{"compound": "gaseous cyclo[C(CH3)CH2CH2CH2CH2CH]", "method": "PBE0-D3(BJ)", "dipole moment [D]": 0.29, "HOMO energy [eV]": -6.56, "theoretical HOMO-LUMO gap [eV]": 6.40, "zero-point energy [kJ/mol]": 457.6, "standard entropy at 298 K [J/(mol K)]": 345}
{"compound": "pair of neutral He and Ag atoms in vacuum", "system": "lowest electronic state found, positive if the Ag end is positive", "method": "scalar-relativistic r²SCAN", "dipole moment (0.07 Å apart) [D]": -0.33, "dipole moment (0.1 Å apart) [D]": -0.35, "dipole moment (0.125 Å apart) [D]": -0.39, "dipole moment (0.15 Å apart) [D]": -0.41, "dipole moment (0.2 Å apart) [D]": -0.40, "dipole moment (0.25 Å apart) [D]": -0.37}
{"compound": "gaseous EtCOMe", "system": "name: 2-butanone", "method": "ωB97M-V without VV10//ωB97X-D3(BJ)", "dipole moment [D]": 2.92, "mean static electronic polarizability [Å³]": 8.09}
{"compound": "gaseous AsH2(SMe)", "method": "PBE0-D3(BJ)", "dipole moment [D]": 1.69, "HOMO energy [eV]": -6.82, "theoretical HOMO-LUMO gap [eV]": 6.13, "zero-point energy [kJ/mol]": 143.7, "standard entropy at 298 K [J/(mol K)]": 313, "harmonic wavenumber of the strongest infrared band [cm-1]": 2159}
{"compound": "gaseous [BMe2I]2", "method": "PBE0-D3(BJ)", "dipole moment [D]": 0.22, "HOMO energy [eV]": -7.47, "theoretical HOMO-LUMO gap [eV]": 6.15, "zero-point energy [kJ/mol]": 412.6, "standard entropy at 298 K [J/(mol K)]": 471, "harmonic wavenumber of the strongest infrared band [cm-1]": 990}
{"compound": "gaseous ZrCp2(NEt2)2", "method": "PBE0-D3(BJ)", "dipole moment [D]": 0.31, "HOMO energy [eV]": -5.30, "theoretical HOMO-LUMO gap [eV]": 4.81, "zero-point energy [kJ/mol]": 1175.1, "standard entropy at 298 K [J/(mol K)]": 661, "harmonic wavenumber of the strongest infrared band [cm-1]": 814}
{"compound": "gaseous Cu(tfac)", "system": "tfac: trifluoroacetylacetonato", "method": "PBE0-D3(BJ)", "dipole moment [D]": 3.09, "HOMO energy [eV]": -6.44, "theoretical HOMO-LUMO gap [eV]": 4.51, "zero-point energy [kJ/mol]": 235.8, "standard entropy at 298 K [J/(mol K)]": 440, "harmonic wavenumber of the strongest infrared band [cm-1]": 1320}
{"compound": "gaseous Mo(cod)", "system": "name: (1,5-cyclooctadiene)molybdenum", "method": "ωB97M-V without VV10//ωB97X-D3(BJ)", "dipole moment [D]": 3.19}
{"compound": "gaseous Nb(SiH2CH3)(CH3)2Cl2", "method": "ωB97X-D3(BJ)", "dipole moment [D]": 0.25}
{"compound": "gaseous Zn(CH2Ph)Cl", "system": "name: (benzyl)chlorozinc", "method": "ωB97M-V without VV10//ωB97X-D3(BJ)", "dipole moment [D]": 2.35}
{"compound": "gaseous GeFI3", "system": "name: fluorotriiodogermane", "method": "ωB97M-V without VV10//ωB97X-D3(BJ)", "dipole moment [D]": 1.55}
{"compound": "pair of neutral F and Cr atoms in vacuum", "system": "lowest electronic state found, positive if the Cr end is positive", "method": "scalar-relativistic r²SCAN", "dipole moment (0.4 Å apart) [D]": 1.27, "dipole moment (0.45 Å apart) [D]": 0.92, "dipole moment (0.5 Å apart) [D]": 0.60, "dipole moment (0.6 Å apart) [D]": -0.30, "dipole moment (0.7 Å apart) [D]": -1.79, "dipole moment (0.8 Å apart) [D]": -2.96}